{"compound": "rhombohedral cadmium chloride", "space_group": "R-3m", "system": "two-dimensional crystal, 3 layers", "method": "r2SCAN+D3(BJ)", "ionization energy [eV]": 8.34}
{"compound": "tetragonal ZnBeSe2(110) slab", "space_group": "I-42d", "system": "3.9 Å film", "method": "DFT-PBE", "ionization energy [eV]": 6.14}
{"compound": "In2GaAl2As5", "space_group": "R3m", "system": "(11-20) surface, 4.1 Å film", "method": "DFT-PBEsol", "ionization energy [eV]": 5.36}
{"compound": "hexagonal zinc sulfide(11-20) slab", "system": "11.3 Å film", "measured": "ZnS (phase not stated): ionisation energy = 7.5 eV", "method": "revTPSS", "ionization energy [eV]": 6.16}
{"compound": "Sb4SeSTe4", "system": "sheet", "method": "DFT-HSE06", "remark": "doubtful", "ionization energy [eV]": 5.77}
{"compound": "orthorhombic In5NP3As(010) slab", "space_group": "Imm2", "system": "4.1 Å film", "method": "DFT (LDA)", "ionization energy [eV]": 5.17}
{"compound": "α-quartz SiO2", "space_group": "P3221", "system": "(0001) surface, 9.1 Å film", "measured": "SiO2 (amorphous): ionisation energy = 9.4 eV", "method": "WC", "ionization energy [eV]": 8.14}
{"compound": "monoclinic Al3InN4(010) slab", "space_group": "Cm", "system": "8.0 Å film", "method": "DFT-PBEsol", "ionization energy [eV]": 5.49}